{"formula": "Ba-doped polar orthorhombic Hf0.5Zr0.5O2 (Pca2₁) with Ba on 3.12% of cation sites and charge-compensating vacancies on 1.56% of O sites", "case": "polar-phase (001) in-plane lattice, ε∥ = -3%, this phase in its lowest-energy epitaxial orientation, single quasirandom Zr16Hf15BaO63 supercell", "xc": "r2SCAN+rVV10", "effective coordination number of O": 3.3, "mean bond length of O [Å]": 2.128}
{"formula": "Sr/W co-doped tetragonal ZrO2 (P42/nmc) with 6.25% Sr and 6.25% W on the cation sites", "case": "no applied stress, one SQS realization with cell contents Zr28Sr2W2O64", "xc": "r2SCAN+rVV10", "effective coordination number of O": 3.0, "mean bond length of O [Å]": 2.118}